[r²SCAN] Hf5O2 (C2/c): elongation of the Wulff shape = 1.03, flatness of the Wulff polyhedron = 1.024, area fraction of the dominant facet family in the Wulff shape = 25 %, weighted surface energy γ̄ (Wulff shape) = 1.96 J/m², ΔEf (5 nm particle) = -1.386 eV per atom, sphericity of the equilibrium crystal shape = 0.94
[r²SCAN] CuAu-type NiPt: elongation of the Wulff shape = 1, flatness of the Wulff polyhedron = 1.012, weighted surface energy γ̄ (Wulff shape) = 1.85 J/m², ΔEf (5 nm particle) = 0.069 eV per atom, sphericity of the equilibrium crystal shape = 0.91
[r²SCAN] YZr5N6 (C2/m): elongation of the Wulff shape = 1, flatness of the Wulff polyhedron = 1.002, weighted surface energy γ̄ (Wulff shape) = 1.50 J/m², ΔEf (5 nm particle) = -1.769 eV per atom
[r²SCAN] ScMoO4 (Pbcn): elongation of the Wulff shape = 1.194, flatness of the Wulff polyhedron = 1.09, area fraction of the dominant facet family in the Wulff shape = 49 %, weighted surface energy γ̄ (Wulff shape) = 1.02 J/m², ΔEf (5 nm particle) = -2.713 eV per atom, sphericity of the equilibrium crystal shape = 0.93
[r²SCAN] LuAlSi (Cmcm): elongation of the Wulff shape = 1.09, flatness of the Wulff polyhedron = 1, area fraction of the dominant facet family in the Wulff shape = 45 %, weighted surface energy γ̄ (Wulff shape) = 1.288 J/m², ΔEf (5 nm particle) = -0.429 eV per atom, sphericity of the equilibrium crystal shape = 0.93
[r2SCAN+rVV10] NdGaSb2 (I-42d): elongation of the Wulff shape = 1.12, flatness of the Wulff polyhedron = 1, area fraction of the dominant facet family in the Wulff shape = 40 %, weighted surface energy γ̄ (Wulff shape) = 0.87 J/m², ΔEf (5 nm particle) = -0.599 eV per atom, sphericity of the equilibrium crystal shape = 0.94
[r2SCAN+rVV10] Ga2GeSe (I-42d): elongation of the Wulff shape = 1.09, flatness of the Wulff polyhedron = 1, area fraction of the dominant facet family in the Wulff shape = 35 %, weighted surface energy γ̄ (Wulff shape) = 0.81 J/m², ΔEf (5 nm particle) = -0.189 eV per atom, sphericity of the equilibrium crystal shape = 0.96
[r2SCAN+rVV10] AgZn2Al (R-3m): elongation of the Wulff shape = 1.15, flatness of the Wulff polyhedron = 1, area fraction of the dominant facet family in the Wulff shape = 37 %, weighted surface energy γ̄ (Wulff shape) = 1.077 J/m², ΔEf (5 nm particle) = 0.137 eV per atom, sphericity of the equilibrium crystal shape = 0.92
[r²SCAN] SrIr2Si2 (I4/mmm): elongation of the Wulff shape = 1, flatness of the Wulff polyhedron = 1.45, area fraction of the dominant facet family in the Wulff shape = 26.5 %, weighted surface energy γ̄ (Wulff shape) = 1.49 J/m², ΔEf (5 nm particle) = -0.747 eV per atom, sphericity of the equilibrium crystal shape = 0.94
[r²SCAN] La11V4O26 (P-1): elongation of the Wulff shape = 1.2, flatness of the Wulff polyhedron = 1.18, area fraction of the dominant facet family in the Wulff shape = 33 %, weighted surface energy γ̄ (Wulff shape) = 0.619 J/m², ΔEf (5 nm particle) = -3.375 eV per atom, sphericity of the equilibrium crystal shape = 0.85
[r²SCAN] Sr2Mn3O8 (R-3m) (remark: with most of the surface rearranged): elongation of the Wulff shape = 1.16, flatness of the Wulff polyhedron = 1, area fraction of the dominant facet family in the Wulff shape = 51 %, weighted surface energy γ̄ (Wulff shape) = 0.884 J/m², ΔEf (5 nm particle) = -2.306 eV per atom, sphericity of the equilibrium crystal shape = 0.92
[r2SCAN+rVV10] Cu2AlBSe4 (I-4): elongation of the Wulff shape = 1.24, flatness of the Wulff polyhedron = 1, area fraction of the dominant facet family in the Wulff shape = 53 %, weighted surface energy γ̄ (Wulff shape) = 0.56 J/m², ΔEf (5 nm particle) = -0.363 eV per atom, sphericity of the equilibrium crystal shape = 0.92
[r²SCAN] LiLa2S3 (Pnma): elongation of the Wulff shape = 1.15, flatness of the Wulff polyhedron = 1.024, area fraction of the dominant facet family in the Wulff shape = 29 %, weighted surface energy γ̄ (Wulff shape) = 0.68 J/m², ΔEf (5 nm particle) = -2.111 eV per atom, sphericity of the equilibrium crystal shape = 0.91
[r²SCAN] Mg2WN3 (C2/c): elongation of the Wulff shape = 1.13, flatness of the Wulff polyhedron = 1.57, area fraction of the dominant facet family in the Wulff shape = 41 %, weighted surface energy γ̄ (Wulff shape) = 1.205 J/m², ΔEf (5 nm particle) = -0.815 eV per atom, sphericity of the equilibrium crystal shape = 0.86
[r²SCAN] KO2 (potassium hyperoxide) (Immm): elongation of the Wulff shape = 1.1, flatness of the Wulff polyhedron = 1.05, area fraction of the dominant facet family in the Wulff shape = 64 %, weighted surface energy γ̄ (Wulff shape) = 0.17 J/m², ΔEf (5 nm particle) = -0.920 eV per atom, A({001})/A_total from the Wulff construction = 35.5 %
[r²SCAN] V5Ru (Cmmm): elongation of the Wulff shape = 1, flatness of the Wulff polyhedron = 1.01, weighted surface energy γ̄ (Wulff shape) = 2.90 J/m², ΔEf (5 nm particle) = 0.042 eV per atom, sphericity of the equilibrium crystal shape = 0.97